First-principles data

[hybrid DFT (HSE06)] (100)-oriented Al5P3Sb2 surface (Imm2), film 4.1 angstroms in thickness: valence band maximum below the vacuum level = 6.12 eV
[vdW-DF-cx] (100)-oriented Ag2B2SSe3 surface (C2), film 13.5 angstroms in thickness: valence band maximum below the vacuum level = 5.55 eV